monoclinic Mg4Pd2Sn5 in P2/m by DFT (r2SCAN) → plasma frequency ωp 5.97 eV, root-mean-square Fermi velocity 9.00 ×10⁵ m/s, product of electrical resistivity ρ and carrier mean free path λ 13.8 ×10⁻¹⁶ Ω m², minimum plasma energy ħω_p 4.60 eV, largest principal plasma frequency 7.71 eV, product of bulk resistivity and mean free path (ρ0λ) along the optimal axis 9.73 ×10⁻¹⁶ Ω m²
orthorhombic ScTi2 in Cmcm by DFT (r2SCAN) → plasma frequency ωp 1.07 eV, root-mean-square Fermi velocity 1.55 ×10⁵ m/s, product of electrical resistivity ρ and carrier mean free path λ 73.2 ×10⁻¹⁶ Ω m², minimum plasma energy ħω_p 1.03 eV, largest principal plasma frequency 1.11 eV, product of bulk resistivity and mean free path (ρ0λ) along the optimal axis 66.8 ×10⁻¹⁶ Ω m²
Mg4Rh2SnGe in P-6m2 by DFT (r2SCAN) → plasma frequency ωp 5.01 eV, root-mean-square Fermi velocity 7.64 ×10⁵ m/s, product of electrical resistivity ρ and carrier mean free path λ 16.3 ×10⁻¹⁶ Ω m², minimum plasma energy ħω_p 1.96 eV, largest principal plasma frequency 5.98 eV, product of bulk resistivity and mean free path (ρ0λ) along the optimal axis 11.9 ×10⁻¹⁶ Ω m²
tetragonal Eu4Ir in I4_1/amd by DFT (r2SCAN) → plasma frequency ωp 1.86 eV, root-mean-square Fermi velocity 2.31 ×10⁵ m/s, product of electrical resistivity ρ and carrier mean free path λ 38.0 ×10⁻¹⁶ Ω m², minimum plasma energy ħω_p 1.83 eV, largest principal plasma frequency 1.87 eV, product of bulk resistivity and mean free path (ρ0λ) along the optimal axis 36.8 ×10⁻¹⁶ Ω m²
orthorhombic YZr2Sn in Cmcm by DFT (r2SCAN) → plasma frequency ωp 1.86 eV, root-mean-square Fermi velocity 2.83 ×10⁵ m/s, product of electrical resistivity ρ and carrier mean free path λ 44.4 ×10⁻¹⁶ Ω m², minimum plasma energy ħω_p 0.87 eV, largest principal plasma frequency 2.52 eV, product of bulk resistivity and mean free path (ρ0λ) along the optimal axis 25.8 ×10⁻¹⁶ Ω m²
Cu2Au3Ga in Cmmm by DFT (r2SCAN) → plasma frequency ωp 7.82 eV, root-mean-square Fermi velocity 11.1 ×10⁵ m/s, product of electrical resistivity ρ and carrier mean free path λ 9.13 ×10⁻¹⁶ Ω m², minimum plasma energy ħω_p 7.72 eV, largest principal plasma frequency 7.92 eV, product of bulk resistivity and mean free path (ρ0λ) along the optimal axis 8.94 ×10⁻¹⁶ Ω m²
rhombohedral SrY2Ir9 in R-3m by DFT (r2SCAN) → plasma frequency ωp 3.05 eV, root-mean-square Fermi velocity 2.65 ×10⁵ m/s, product of electrical resistivity ρ and carrier mean free path λ 15.4 ×10⁻¹⁶ Ω m², minimum plasma energy ħω_p 3.00 eV, largest principal plasma frequency 3.07 eV, product of bulk resistivity and mean free path (ρ0λ) along the optimal axis 15.2 ×10⁻¹⁶ Ω m²
tetragonal Ca2AgAu3Al4 in P-4m2 by DFT (r2SCAN) → plasma frequency ωp 5.17 eV, root-mean-square Fermi velocity 7.16 ×10⁵ m/s, product of electrical resistivity ρ and carrier mean free path λ 13.6 ×10⁻¹⁶ Ω m², minimum plasma energy ħω_p 3.12 eV, largest principal plasma frequency 5.94 eV, product of bulk resistivity and mean free path (ρ0λ) along the optimal axis 10.3 ×10⁻¹⁶ Ω m²
monoclinic Sr2Pd3Bi2 in C2/m by r²SCAN+rVV10 → plasma frequency ωp 3.56 eV, root-mean-square Fermi velocity 5.20 ×10⁵ m/s, product of electrical resistivity ρ and carrier mean free path λ 21.8 ×10⁻¹⁶ Ω m², minimum plasma energy ħω_p 2.22 eV, largest principal plasma frequency 4.61 eV, product of bulk resistivity and mean free path (ρ0λ) along the optimal axis 14.4 ×10⁻¹⁶ Ω m²
monoclinic Li3Mn2Cl8 in C2/m by r²SCAN+U → plasma frequency ωp 1.02 eV, root-mean-square Fermi velocity 1.32 ×10⁵ m/s, product of electrical resistivity ρ and carrier mean free path λ 68.0 ×10⁻¹⁶ Ω m², minimum plasma energy ħω_p 0.72 eV, largest principal plasma frequency 1.29 eV, product of bulk resistivity and mean free path (ρ0λ) along the optimal axis 44.8 ×10⁻¹⁶ Ω m²
Sc8FeAl2 in C2/m by DFT (r2SCAN) → plasma frequency ωp 1.69 eV, root-mean-square Fermi velocity 1.83 ×10⁵ m/s, product of electrical resistivity ρ and carrier mean free path λ 33.5 ×10⁻¹⁶ Ω m², minimum plasma energy ħω_p 1.34 eV, largest principal plasma frequency 1.91 eV, product of bulk resistivity and mean free path (ρ0λ) along the optimal axis 26.8 ×10⁻¹⁶ Ω m²
orthorhombic Mg2Ir2Si in Immm by DFT (r2SCAN) → plasma frequency ωp 5.70 eV, root-mean-square Fermi velocity 7.52 ×10⁵ m/s, product of electrical resistivity ρ and carrier mean free path λ 12.2 ×10⁻¹⁶ Ω m², minimum plasma energy ħω_p 4.73 eV, largest principal plasma frequency 7.13 eV, product of bulk resistivity and mean free path (ρ0λ) along the optimal axis 8.49 ×10⁻¹⁶ Ω m²
tetragonal MgPd2 in I4/mmm by DFT (r2SCAN) → plasma frequency ωp 6.71 eV, root-mean-square Fermi velocity 9.34 ×10⁵ m/s, product of electrical resistivity ρ and carrier mean free path λ 10.2 ×10⁻¹⁶ Ω m², minimum plasma energy ħω_p 6.68 eV, largest principal plasma frequency 6.73 eV, product of bulk resistivity and mean free path (ρ0λ) along the optimal axis 10.2 ×10⁻¹⁶ Ω m²
monoclinic Li2NpZr2S6 in C2/m by DFT (r2SCAN) → plasma frequency ωp 1.88 eV, root-mean-square Fermi velocity 2.88 ×10⁵ m/s, product of electrical resistivity ρ and carrier mean free path λ 43.6 ×10⁻¹⁶ Ω m², minimum plasma energy ħω_p 1.22 eV, largest principal plasma frequency 2.14 eV, product of bulk resistivity and mean free path (ρ0λ) along the optimal axis 33.5 ×10⁻¹⁶ Ω m²
ScHf2Cu4Si4 in Immm by DFT (r2SCAN) → plasma frequency ωp 3.40 eV, root-mean-square Fermi velocity 4.55 ×10⁵ m/s, product of electrical resistivity ρ and carrier mean free path λ 20.9 ×10⁻¹⁶ Ω m², minimum plasma energy ħω_p 2.63 eV, largest principal plasma frequency 4.02 eV, product of bulk resistivity and mean free path (ρ0λ) along the optimal axis 14.0 ×10⁻¹⁶ Ω m²
orthorhombic SrPdAl4 in Pmma by DFT (r2SCAN) → plasma frequency ωp 3.34 eV, root-mean-square Fermi velocity 5.53 ×10⁵ m/s, product of electrical resistivity ρ and carrier mean free path λ 26.9 ×10⁻¹⁶ Ω m², minimum plasma energy ħω_p 2.87 eV, largest principal plasma frequency 3.70 eV, product of bulk resistivity and mean free path (ρ0λ) along the optimal axis 20.8 ×10⁻¹⁶ Ω m²
tetragonal CaAg2Ge in P4/nmm by DFT (r2SCAN) → plasma frequency ωp 1.02 eV, root-mean-square Fermi velocity 3.75 ×10⁵ m/s, product of electrical resistivity ρ and carrier mean free path λ 237 ×10⁻¹⁶ Ω m², minimum plasma energy ħω_p 0.45 eV, largest principal plasma frequency 1.21 eV, product of bulk resistivity and mean free path (ρ0λ) along the optimal axis 178 ×10⁻¹⁶ Ω m²
tetragonal HfGa2Al in I4/mmm by DFT (r2SCAN) → plasma frequency ωp 5.30 eV, root-mean-square Fermi velocity 8.31 ×10⁵ m/s, product of electrical resistivity ρ and carrier mean free path λ 15.2 ×10⁻¹⁶ Ω m², minimum plasma energy ħω_p 5.13 eV, largest principal plasma frequency 5.38 eV, product of bulk resistivity and mean free path (ρ0λ) along the optimal axis 14.9 ×10⁻¹⁶ Ω m²
orthorhombic NiPt6Cu2 in Fmmm by DFT (r2SCAN) → plasma frequency ωp 4.56 eV, root-mean-square Fermi velocity 3.62 ×10⁵ m/s, product of electrical resistivity ρ and carrier mean free path λ 10.4 ×10⁻¹⁶ Ω m², minimum plasma energy ħω_p 2.74 eV, largest principal plasma frequency 5.32 eV, product of bulk resistivity and mean free path (ρ0λ) along the optimal axis 8.09 ×10⁻¹⁶ Ω m²
tetragonal Pd2AsO6 in P4_2/mnm by DFT (r2SCAN) → plasma frequency ωp 2.50 eV, root-mean-square Fermi velocity 3.77 ×10⁵ m/s, product of electrical resistivity ρ and carrier mean free path λ 31.2 ×10⁻¹⁶ Ω m², minimum plasma energy ħω_p 1.72 eV, largest principal plasma frequency 2.81 eV, product of bulk resistivity and mean free path (ρ0λ) along the optimal axis 25.3 ×10⁻¹⁶ Ω m²
monoclinic Sc2Co17C2 in C2/m by DFT (r2SCAN) → plasma frequency ωp 2.66 eV, root-mean-square Fermi velocity 1.89 ×10⁵ m/s, product of electrical resistivity ρ and carrier mean free path λ 16.6 ×10⁻¹⁶ Ω m², minimum plasma energy ħω_p 2.45 eV, largest principal plasma frequency 2.96 eV, product of bulk resistivity and mean free path (ρ0λ) along the optimal axis 14.0 ×10⁻¹⁶ Ω m²
monoclinic Ca4Ag2Au5 in P2/m by DFT (r2SCAN) → plasma frequency ωp 4.69 eV, root-mean-square Fermi velocity 7.77 ×10⁵ m/s, product of electrical resistivity ρ and carrier mean free path λ 18.4 ×10⁻¹⁶ Ω m², minimum plasma energy ħω_p 4.36 eV, largest principal plasma frequency 5.21 eV, product of bulk resistivity and mean free path (ρ0λ) along the optimal axis 15.1 ×10⁻¹⁶ Ω m²
monoclinic Pd3Cu5Au3 in Cm by DFT (r2SCAN) → plasma frequency ωp 5.54 eV, root-mean-square Fermi velocity 7.78 ×10⁵ m/s, product of electrical resistivity ρ and carrier mean free path λ 13.3 ×10⁻¹⁶ Ω m², minimum plasma energy ħω_p 5.03 eV, largest principal plasma frequency 6.22 eV, product of bulk resistivity and mean free path (ρ0λ) along the optimal axis 11.0 ×10⁻¹⁶ Ω m²
tetragonal Mg2As in I4/mmm by DFT (r2SCAN) → plasma frequency ωp 2.38 eV, root-mean-square Fermi velocity 5.12 ×10⁵ m/s, product of electrical resistivity ρ and carrier mean free path λ 46.0 ×10⁻¹⁶ Ω m², minimum plasma energy ħω_p 1.87 eV, largest principal plasma frequency 2.60 eV, product of bulk resistivity and mean free path (ρ0λ) along the optimal axis 40.8 ×10⁻¹⁶ Ω m²